DFT results

interstitial hydrogen near the Si$_{4}$O$_{5}$N$_{2}$/Si(001) heterointerface, 2.4 Å into the Si from interface 1, bonded to 2 Si at charge +1, bonded to 1 Si at charge -1 / HSE06 (remark: one site in one model; a metastable level; its depth differs with its charge; this method missed its lab check; includes rebonding) / vertical level above valence band of Si (charge -1 to 0) 0.37 eV / relaxation energy after the vertical transition (charge -1 to 0) 0.34 eV / mass-weighted displacement ΔQ between the charge states (0/-1) 7.4 amu^½ Å